Calculated properties

Cd2HgSe3 (space group Imm2) by PBEsol+D3 -> calculated band gap 0.00 eV
La2ScInO6 (space group P21/c) by DFT (LDA) -> calculated band gap 3.53 eV
GaB4As3PSb (space group P1), pressure: 6 GPa by BLYP+D3(BJ) -> calculated band gap 1.17 eV
ordered IrSnSe0.5S0.5 (space group Pc), biaxially strained by +2.4% in the (010) plane by DFT (r2SCAN) -> calculated band gap 0.51 eV
Ta3W3Ti2 (space group Immm), at 8 GPa by hybrid DFT (HSE06) -> calculated band gap 0.00 eV
ordered SnS0.5Se1.5 (space group C2/m), C2/m atomic arrangement with 46% mixed pairs by DFT (LDA) -> calculated band gap 1.32 eV
1T-PtSe2 (space group P-3m1), +5.4% shear strain between [1-100] and [11-20] by HSE06+D3(BJ) -> calculated band gap 0.00 eV [experiment: PtSe2 (1T, P-3m1): band gap = 0.62 eV (film, bilayer, scanning tunneling spectroscopy)]
ReF6 (rhenium hexafluoride) (space group R-3) by DFT (r2SCAN) -> calculated band gap 0.00 eV